Calculated properties

DFT-r2SCAN run on H at the Σ13 (510)[001] STGB in fcc Cu, one solute per 0.98 nm² of boundary area (remark: this method missed its lab check) finished: impurity segregation energy at the preferred site with respect to an interstitial position in bulk Cu (negative = exothermic) = -0.29 eV